DFT results

We ran PBE0-D3(BJ) on gaseous [BH2(OtBu)]2 and found that its B-H bond length (central atom to ligand) is 1.205 angstrom, its B-O bond length (central atom to ligand) is 1.535 angstrom, its partial charge on the central B from IAO population analysis is 0.06 e, its Bader charge of the central B atom is 2.06 e and its r(M···M) between the two central atoms is 2.203 angstrom.
When polar orthorhombic (Pca21) ZrO2 with Ga on 6.25% of the cation sites, Sc on 6.25% of the cation sites and compensating vacancies on 3.12% of the O sites (stress-free, one quasi-random Zr28Ga2Sc2O62 cell, single domain, axis 1 the long one and 3 along the polarization as counted from fluorite) is calculated with r2SCAN (remark: not checked against measurements; the polar phase is strongly distorted), the piezoelectric coefficient e31 is 0.72 C/m², the piezoelectric coefficient e32 is -2.02 C/m², the piezoelectric coefficient e15 is -0.13 C/m² and the piezoelectric coefficient e24 is 1.22 C/m².
When the gas-phase dissociative ionization e⁻ + BBr3(SMe2) → BBr2(SMe2) + Br⁺ + 2 e⁻ is calculated with r²SCAN-D4//ωB97X-D3(BJ) (remark: not checked against measurements), the 0 K thermochemical limit for the reaction is 15.56 eV.
We ran harmonic transition-state theory on rev-vdW-DF2 on the reaction HfN* → Hf* + N* on Hf/N-terminated HfN(100) (remark: this method missed its lab check on barriers; the program warned about an electronic state) and found that its log10 of the forward rate coefficient in s⁻¹ at 200 °C is -21.5, its log10 of the forward rate coefficient in s⁻¹ at 300 °C is -15.5, its log10 of the forward rate coefficient in s⁻¹ at 400 °C is -11.4 and its log10 of the reverse rate coefficient in s⁻¹ per surface site at 300 °C, for unit coverages of the reacting species is 11.5.
When an O atom (neighbours Ga at 1.90 Å (which has 5 O), In at 2.10 Å (5 O), In at 2.20 Å (6 O), In at 2.32 Å (6 O)) in amorphous oxide of In and Ga in the atomic ratio 3:1 (no defects, quench #3, broadening = 1 eV, energy calibrated to expt. ZnO peak) is calculated with LAK with a full core hole on r²SCAN geometries (remark: such values missed their lab check; a learned potential made the glass), the onset energy of the oxygen K-edge NEXAFS spectrum at the 0.25 Mb level is 532.26 eV, the centre of gravity of the oxygen K-edge X-ray absorption spectrum over 528–548 eV is 538.55 eV, the O K-edge NEXAFS peak position (1st of 2) is 534.5 eV and the hν at the 2nd of 2 O K-edge absorption maxima is 537.6 eV.
We ran r²SCAN+rVV10 on Cl at the coincidence interface of Cu(111) with two sheets of graphene (substituting on the most open Cu site, one solute atom per 0.66 nm², matched at 12:13 surface cells, rotated by 16.1°, graphene strained by -1.5% and -1.5%) (remark: not checked against measurements; an idealized interface, with no sites tried inside the graphene) and found that its impurity segregation energy with respect to the substitutional position in bulk Cu (negative = attractive) is -2.35 eV.
When the formation of [Fe(C2H8N2)(H2O)4]²⁺ from [Fe(H2O)6]²⁺ and C2H8N2 with release of 2 H2O in aqueous solution (ligand, in any protonation state: ethylenediamine) is calculated with ωB97M-V/SMD//B3LYP-D4 with 12 explicit outer waters (remark: this method missed its lab check; the method's mean absolute error on like measurements is 1.8 log units; a structure keeps a stray imaginary mode), the log10 of the complex formation constant at 25 °C is 8.3 and the standard free energy of reaction (ΔG°_r, 25 °C) is -47.3 kJ/mol.
We ran HSE06 on r²SCAN+rVV10 geometries on wurtzite Al0.75Sc0.25N doped with 16.7% Ga on the cation sites ((0001) film, εxx = εyy = -1%, single SQS cell (Al28Sc12Ga8N48)) (remark: this method missed its lab check) and found that its theoretical band gap (counting any defect levels) is 4.91 eV.
We ran HSE06 on the Mg–Sn complex (Mg_Si–Sn_Si) in low quartz (SiO2) (spin magnetic moments of 1 and 0 μB in charge states +1 and 0, respectively) (remark: it has rearranged away from the named sites; the same atoms are lower as another defect; the carrier changes its orbital on the way; such barriers missed their lab check, and real ones can be far lower) and found that its nonradiative hole capture barrier in the Marcus approximation, charge state 0 before capture is 0.00 eV.
We ran r2SCAN on Rh incorporated on the Ga sublattice (Rh_Ga) in InGaZnO4 in P2/m, #10 (cation-ordered cell, minimum-energy defect configuration for every charge state) (remark: not checked against measurements) and found that its defect relaxation volume for q = 0 is 4.9 Å³.
We ran ωB97M-V//ωB97X-D3(BJ) on the gas-phase dissociation NMe2Pr⁺ → nPr⁺ (rearranged) + NMe2 (parent molecule: N,N-dimethylpropylamine) (remark: not checked against measurements) and found that its ΔE of dissociation at 0 K is 2.82 eV.
We ran r2SCAN on HfO2 in the polar orthorhombic Pca2_1 phase ((101) film, equibiaxial strain +2%, single domain, long axis labelled 1, polarization axis labelled 3 with its sense taken from the fluorite parent) (remark: not checked against measurements) and found that its piezoelectric coefficient e33 is -1.49 C/m², its piezoelectric coefficient e31 is -2.81 C/m², its piezoelectric coefficient e32 is -1.64 C/m², its piezoelectric coefficient e15 is -0.45 C/m² and its piezoelectric coefficient e24 is 0.62 C/m².
We ran r²SCAN-D4//PBE0-D3(BJ) on the gas-phase reaction Zn(NEtMe)2 + H2O → Zn(NEtMe)(OH) + HNEtMe (remark: not checked against measurements) and found that its molar enthalpy of reaction, Δ_rH_m, at 298 K is -21.4 kJ/mol.
We ran DD-PBE0 on r²SCAN geometries on La_i in a-SiN:H ([H] = 20 at.%) (in charge state +1, mean value across supercells) (remark: not checked against measurements; the glass is a bond-switching model; a lower path may be missing; the guest binds to a flaw of the glass in some cells) and found that its overall barrier to travel 10 Å from the most stable position is 5.39 eV.
We ran CCSD(T)//ωB97X-D3(BJ) on the gas-phase dissociative electron attachment e⁻ + RhMe2 → RhMe⁻ + CH3 (remark: not checked against measurements; spin-contaminated) and found that its 0 K thermochemical limit for the reaction is 1.45 eV.
When a Si vacancy (V_Si) in HfSiO4 in I41/amd, #141 (charge -3, spin 1/2, about Cs symmetry, nucleus: Si with 4 O at 1.62 to 1.63 Å, 3.73 Å from the atom with the most spin) is calculated with PBEsol on HSE06 geometries (remark: this charge is never the stable one), the integrated spin magnetization in the atom's Voronoi volume is 0.011 electrons.